First-principles data

Q: What does HSE06 on r2SCAN geometries give for a Ga atom (neighbours O at 1.82, 1.83 and 1.84 Å; nearest metal Ga at 2.99 Å; 1.98 Å from the defect) with the most spin in its sphere at an O vacancy (charge +1; the missing O was bonded to 3 Ga; nearest metals Ga at 2.0 Å, Ga at 2.1 Å, Ga at 2.4 Å, Ga at 2.8 Å and Ga at 3.3 Å) in amorphous In-Ga oxide (In:Ga = 1:2) (remark: not checked against measurements; a learned potential made the glass; this method's Ga and In couplings were 30 to 70% too small in two measured radicals; the isotropic part lacks core polarization; this form is never the stable one in HSE06)?
A: The Ga-69 isotropic HFCC is 1522 MHz, the smallest-magnitude principal value of the ⁶⁹Ga hyperfine tensor is 1462 MHz, the intermediate-magnitude principal value of the ⁶⁹Ga hyperfine tensor is 1466 MHz and the ⁶⁹Ga hyperfine principal value (largest in magnitude) is 1639 MHz.

Task: estimate the LAK on r2SCAN geometries result for a Ga atom (neighbours O at 1.91, 1.91, 1.94, 1.98 and 2.00 Å; nearest metal Ga at 2.91 Å; 4.72 Å from the defect) at an O vacancy (charge +1; the missing O was bonded to 3 Ga; nearest metals Ga at 1.8 Å, Ga at 2.0 Å, Ga at 2.2 Å, Ga at 3.1 Å and Zn at 3.1 Å) in amorphous In-Ga-Zn oxide (In:Ga:Zn = 1:4:1) (remark: not checked against measurements; a learned potential made the glass; it may ionize in a larger cell; the isotropic part lacks core polarization; this form is never the stable one in HSE06).
Answer: Ga-69 isotropic HFCC 164 MHz, smallest-magnitude principal value of the ⁶⁹Ga hyperfine tensor 160 MHz, intermediate-magnitude principal value of the ⁶⁹Ga hyperfine tensor 161 MHz and ⁶⁹Ga hyperfine principal value (largest in magnitude) 172 MHz

Q: What does HSE06 on r2SCAN geometries give for a Ga atom (neighbours O at 1.83, 1.86, 1.86 and 1.87 Å; nearest metal Ga at 3.05 Å; 4.07 Å from the defect) at an O vacancy (charge +1; the missing O was bonded to 3 Ga; nearest metals Ga at 1.7 Å, Ga at 1.9 Å, Ga at 2.4 Å, Ga at 3.3 Å and Ga at 3.6 Å) in amorphous Ga₂O₃ (remark: not checked against measurements; a learned potential made the glass; this method's Ga and In couplings were 30 to 70% too small in two measured radicals; the isotropic part lacks core polarization; this form is never the stable one in HSE06)?
A: The Ga-69 isotropic HFCC is 82.3 MHz, the smallest-magnitude principal value of the ⁶⁹Ga hyperfine tensor is 79.4 MHz, the intermediate-magnitude principal value of the ⁶⁹Ga hyperfine tensor is 79.6 MHz and the ⁶⁹Ga hyperfine principal value (largest in magnitude) is 87.8 MHz.

Task: estimate the LAK on r2SCAN geometries result for a Ga atom (neighbours O at 1.88, 1.92, 1.93, 1.96 and 2.04 Å; nearest metal Ga at 2.87 Å; 5.18 Å from the defect) at interstitial H (charge 0; as a hydroxyl; nearest metals Ga at 2.1 Å, Ga at 2.4 Å, In at 2.7 Å, Ga at 2.7 Å and Ga at 3.3 Å) in In-Ga-O in the amorphous phase (In:Ga at. ratio 1:5) (remark: not checked against measurements; a learned potential made the glass; the isotropic part lacks core polarization; this form is never the stable one in HSE06).
Answer: Ga-69 isotropic HFCC 82.1 MHz, smallest-magnitude principal value of the ⁶⁹Ga hyperfine tensor 78.8 MHz, intermediate-magnitude principal value of the ⁶⁹Ga hyperfine tensor 79.1 MHz and ⁶⁹Ga hyperfine principal value (largest in magnitude) 88.3 MHz

Q: What does r2SCAN give for a Ga atom (neighbours O at 1.82, 1.84, 1.86 and 1.97 Å; nearest metal Ga at 3.08 Å; 4.47 Å from the defect) at an O vacancy holding one H (charge 0; as H on metal; the missing O was bonded to 3 Ga; nearest metals Ga at 1.8 Å, Ga at 2.0 Å, Ga at 2.1 Å, Ga at 3.2 Å and Ga at 3.4 Å) in amorphous Ga-Zn oxide (Ga:Zn = 5:1) (remark: not checked against measurements; a learned potential made the glass; it may ionize in a larger cell; this method's Ga and In couplings were 30 to 70% too small in two measured radicals; the isotropic part lacks core polarization; this form is never the stable one in HSE06)?
A: The Ga-69 isotropic HFCC is 228 MHz, the smallest-magnitude principal value of the ⁶⁹Ga hyperfine tensor is 225 MHz, the intermediate-magnitude principal value of the ⁶⁹Ga hyperfine tensor is 226 MHz and the ⁶⁹Ga hyperfine principal value (largest in magnitude) is 234 MHz.

Q: What does r2SCAN give for a Ga atom (neighbours O at 1.81, 1.82, 1.83 and 1.87 Å; nearest metal In at 2.97 Å; 3.51 Å from the defect) at interstitial H (charge 0; as H on metal; nearest metals Zn at 1.7 Å, Ga at 2.1 Å, Zn at 2.8 Å, Ga at 3.2 Å and In at 3.4 Å) in amorphous InGaZnO4 (cooled at 3 K/ps) (remark: a learned potential made the glass; this method's Ga and In couplings were 30 to 70% too small in two measured radicals; the isotropic part lacks core polarization; this form is never the stable one in HSE06)?
A: The Ga-69 isotropic HFCC is -15.4 MHz, the smallest-magnitude principal value of the ⁶⁹Ga hyperfine tensor is -10.9 MHz, the intermediate-magnitude principal value of the ⁶⁹Ga hyperfine tensor is -17.5 MHz and the ⁶⁹Ga hyperfine principal value (largest in magnitude) is -17.9 MHz.

Q: What does r2SCAN give for a Ga atom (neighbours O at 1.83, 1.86, 1.98 and 2.01 Å; nearest metal Ga at 2.77 Å; 1.79 Å from the defect) at an O vacancy (charge +1; the missing O was bonded to 1 In and 2 Ga; nearest metals Ga at 1.8 Å, Ga at 1.8 Å, In at 2.5 Å, Ga at 3.0 Å and Zn at 3.2 Å) in amorphous In-Ga-Zn-O (In:Ga:Zn = 1:3:2) (remark: not checked against measurements; a learned potential made the glass; this method's Ga and In couplings were 30 to 70% too small in two measured radicals; the isotropic part lacks core polarization; this form is never the stable one in HSE06)?
A: The Ga-69 isotropic HFCC is 652 MHz, the smallest-magnitude principal value of the ⁶⁹Ga hyperfine tensor is 603 MHz, the intermediate-magnitude principal value of the ⁶⁹Ga hyperfine tensor is 607 MHz and the ⁶⁹Ga hyperfine principal value (largest in magnitude) is 745 MHz.

Task: estimate the r2SCAN result for a Ga atom (neighbours O at 1.84, 1.86, 1.91 and 1.93 Å; nearest metal Ga at 3.23 Å; 4.41 Å from the defect) at an O vacancy (charge +1; the missing O was bonded to 3 In and 1 Ga; nearest metals Ga at 1.8 Å, In at 2.3 Å, In at 2.6 Å, In at 2.7 Å and Ga at 3.6 Å) in In-Ga-O in the amorphous phase (In:Ga at. ratio 1:1) (remark: not checked against measurements; a learned potential made the glass; this method's Ga and In couplings were 30 to 70% too small in two measured radicals; the isotropic part lacks core polarization; this form is never the stable one in HSE06).
Answer: Ga-69 isotropic HFCC 101 MHz, smallest-magnitude principal value of the ⁶⁹Ga hyperfine tensor 97.0 MHz, intermediate-magnitude principal value of the ⁶⁹Ga hyperfine tensor 97.0 MHz and ⁶⁹Ga hyperfine principal value (largest in magnitude) 108 MHz

Q: What does LAK on r2SCAN geometries give for a Ga atom (neighbours O at 1.83, 1.86 and 1.87 Å; nearest metal Zn at 2.77 Å; 1.63 Å from the defect) with the most spin in its sphere at an O vacancy (charge +1; the missing O was bonded to 3 Ga; nearest metals Ga at 1.6 Å, Ga at 1.9 Å, Ga at 2.2 Å, Zn at 3.4 Å and Ga at 3.5 Å) in Ga-Zn-O in the amorphous phase (Ga:Zn at. ratio 2:1) (remark: not checked against measurements; a learned potential made the glass; the isotropic part lacks core polarization; this form is never the stable one in HSE06)?
A: The Ga-69 isotropic HFCC is 1319 MHz, the smallest-magnitude principal value of the ⁶⁹Ga hyperfine tensor is 1254 MHz, the intermediate-magnitude principal value of the ⁶⁹Ga hyperfine tensor is 1257 MHz and the ⁶⁹Ga hyperfine principal value (largest in magnitude) is 1445 MHz.

Q: What does LAK on r2SCAN geometries give for a Ga atom (neighbours O at 1.89, 1.90, 1.92 and 1.92 Å; nearest metal Zn at 2.88 Å; 1.65 Å from the defect) at an O vacancy (charge +1; the missing O was bonded to 1 In, 2 Ga and 1 Zn; nearest metals Ga at 1.7 Å, Zn at 1.9 Å, In at 2.5 Å, Ga at 2.7 Å and Ga at 3.0 Å) in amorphous In-Ga-Zn oxide (In:Ga:Zn = 1:3:6) (remark: not checked against measurements; a learned potential made the glass; it may ionize in a larger cell; the isotropic part lacks core polarization; this form is never the stable one in HSE06)?
A: The Ga-69 isotropic HFCC is 432 MHz, the smallest-magnitude principal value of the ⁶⁹Ga hyperfine tensor is 414 MHz, the intermediate-magnitude principal value of the ⁶⁹Ga hyperfine tensor is 415 MHz and the ⁶⁹Ga hyperfine principal value (largest in magnitude) is 467 MHz.

Task: estimate the LAK on r2SCAN geometries result for a Ga atom (neighbours O at 1.83, 1.85, 1.85 and 1.86 Å; nearest metal Zn at 3.05 Å; 4.88 Å from the defect) at an O vacancy (charge +1; the missing O was bonded to 3 Ga; nearest metals Ga at 1.8 Å, Ga at 2.0 Å, Ga at 2.1 Å, Zn at 3.3 Å and Zn at 3.6 Å) in Ga-Zn-O in the amorphous phase (Ga:Zn at. ratio 1:1) (remark: not checked against measurements; a learned potential made the glass; the isotropic part lacks core polarization; this form is never the stable one in HSE06).
Answer: Ga-69 isotropic HFCC 48.6 MHz, smallest-magnitude principal value of the ⁶⁹Ga hyperfine tensor 45.2 MHz, intermediate-magnitude principal value of the ⁶⁹Ga hyperfine tensor 45.8 MHz and ⁶⁹Ga hyperfine principal value (largest in magnitude) 54.7 MHz

Q: What does HSE06 on r2SCAN geometries give for a Ga atom (neighbours O at 1.81, 1.85, 1.90 and 1.92 Å; nearest metal Ga at 2.73 Å; 4.51 Å from the defect) at an O vacancy (charge +1; the missing O was bonded to 1 In and 2 Ga; nearest metals In at 1.7 Å, Ga at 2.0 Å, Ga at 2.0 Å, Ga at 3.6 Å and Ga at 3.8 Å) in amorphous In-Ga-Zn-O (In:Ga:Zn = 1:2:1) (remark: not checked against measurements; a learned potential made the glass; this method's Ga and In couplings were 30 to 70% too small in two measured radicals; the isotropic part lacks core polarization; this form is never the stable one in HSE06)?
A: The Ga-69 isotropic HFCC is 39.4 MHz, the smallest-magnitude principal value of the ⁶⁹Ga hyperfine tensor is 37.8 MHz, the intermediate-magnitude principal value of the ⁶⁹Ga hyperfine tensor is 38.0 MHz and the ⁶⁹Ga hyperfine principal value (largest in magnitude) is 42.5 MHz.

Task: estimate the HSE06 on r2SCAN geometries result for a Ga atom (neighbours O at 1.79, 1.83 and 1.93 Å; nearest metal Zn at 2.82 Å; 1.78 Å from the defect) with the most spin in its sphere at an O vacancy (charge +1; the missing O was bonded to 1 Ga and 2 Zn; nearest metals Ga at 1.8 Å, Zn at 1.8 Å, Zn at 1.8 Å, Zn at 3.1 Å and Zn at 3.4 Å) in amorphous Ga-Zn oxide (Ga:Zn = 1:5) (remark: not checked against measurements; a learned potential made the glass; this method's Ga and In couplings were 30 to 70% too small in two measured radicals; the isotropic part lacks core polarization; this form is never the stable one in HSE06).
Answer: Ga-69 isotropic HFCC 1043 MHz, smallest-magnitude principal value of the ⁶⁹Ga hyperfine tensor 992 MHz, intermediate-magnitude principal value of the ⁶⁹Ga hyperfine tensor 996 MHz and ⁶⁹Ga hyperfine principal value (largest in magnitude) 1140 MHz